First-principles data

Crystal, Space group, Functional, Remark, Longitudinal sound speed in the polycrystalline material [km/s], Polycrystalline shear wave velocity [km/s], θ_D^el [K], experimental value
Ga₄AlBAs₄Sb₂, "Cm, #8", DFT-r2SCAN, -, 5.119, 3.047, 353.5, -
BaO, "F-43m, #216", DFT-r2SCAN, -, 3.630, 1.335, 152.4, "BaO (rock salt, Fm-3m): longitudinal speed of sound = 4.523 km/s (298 K, adiabatic, Hill average of single-crystal constants, ultrasonic pulse), transverse speed of sound = 2.43 km/s (298 K, adiabatic, Hill average of single-crystal constants, ultrasonic pulse), Debye temperature = 370 K (calorimetric, from very high temperature heat capacity)"
Ba₃GeO, "Pm-3m, #221", MACE-MPA-0 (machine-learned potential), -, 3.649, 2.039, 214.1, -
Mn3CoSi, P213, DFT-r2SCAN, doubtful, 6.355, 3.506, 494.7, -
In₃Se₃S, "R-3m, #166", DFT-PBEsol, -, 3.473, 1.317, 149.6, -
ScCr2Te4, C2/m, DFT-PBEsol, -, 3.743, 2.184, 246.8, -
Sc6RuIr4, Immm, DFT-PBEsol, -, 4.828, 2.517, 323.6, -
Sc₄AsTe₂Se₂, "C2/m, #12", DFT-PBEsol, -, 4.637, 2.766, 318.3, -
In2Al3P3As2, Imm2, DFT-PBEsol, -, 5.557, 3.047, 354.4, -
Zn3HgS2Se2, C2, DFT-PBEsol, -, 4.202, 2.132, 253.1, -
ordered LiBSe₁.₅S₀.₅, "C2, #5", DFT-PBEsol, -, 5.154, 2.816, 366.3, -
ordered CdSiAs₁.₅P₀.₅, "C2, #5", DFT-PBEsol, -, 4.892, 2.652, 310.1, -